* HfMoN4W2 (P-3m1), ε_biax = -1.5% in the (10-10) plane: r2SCAN cell length c 11.42 angstrom, mass density 14.12 g/cc, mean nearest-neighbour distance 2.182 angstrom, smallest first-neighbour distance of hafnium 2.238 angstrom, distance from Hf to its farthest first-shell neighbor 2.245 angstrom, relative change in the (10-10) interplanar spacing 1.240 %
* MoSeTe, ultrathin sheet, in-plane strain: +1.2%, biaxial: MACE-MPA-0 (machine-learned potential) strain energy per atom 3.258 meV per atom, average in-plane stress σ_2D (+ tensile, − compressive) 1.243 N/m